Q: What does PBEsol give for Fe6MoTi5 (space group Immm) (uniaxial strain ∥ [100]: +3.6%, transverse dimensions constant) (remark: doubtful)?
A: The strain energy is 13.80 meV/atom.